{"formula": "YBiAl2O6", "sg": "No. 155", "xc": "DFT-PBE", "ΔEf [eV per atom]": -2.68}
{"formula": "Zr4Ni3P8", "sg": "No. 115", "xc": "SevenNet-l3i5 (machine-learned potential)", "remark": "without LO-TO splitting", "ω_max(Γ) [cm⁻¹]": 361}